DFT results

With LAK on r2SCAN geometries, we obtain for an O atom (bonded to 1 In, 1 Ga and 1 Zn; 3.57 Å from the defect) at interstitial H (charge -1; as a hydroxyl; nearest metals Zn at 2.3 Å, Zn at 2.6 Å, In at 2.9 Å, In at 3.0 Å and In at 3.3 Å) in low-density a-InGaZnO4 (ρ = 5.24 g/cm³) (remark: such values missed their lab check; a learned potential made the glass; metals trap two of the electrons, and in HSE06 such forms are almost never as stable as charge +1) a ¹⁷O quadrupolar coupling constant C_Q of 4.85 MHz.